DFT results

O6PdPtSr (P312) | DFT (PBEsol) | near-Fermi-level density of states (DOS, window half-width ≈ 0.2 eV): 1.098 states/eV per atom | shear modulus (VRH average): 35.30 GPa | VRH-averaged elastic modulus E: 94.40 GPa | elastic stiffness c11: 188.4 GPa | elastic stiffness c12: 110.7 GPa | elastic stiffness c13: 65.15 GPa
(1 0 1)-oriented Bi4PdRh surface (P4/mmm), 3.9 Å film | HSE12s (remark: doubtful: the k-mesh, or the interpolation on it, may be too coarse) | near-Fermi-level density of states (DOS, window half-width ≈ 0.2 eV): 0.463 states/eV per atom